Simulation summary

formula; case; theory; remark; transition level above valence band of amorphous InGaZnO4 (+1/0) [eV]
near-interfacial V_O defect with one N atom added, a-SiO2 on a-InGaZnO4; 2.2 Å into the a-InGaZnO4 from interface 1; HSE06; "one site in one model; a metastable level; includes a wider rearrangement of the stack; this method missed its lab check"; 1.49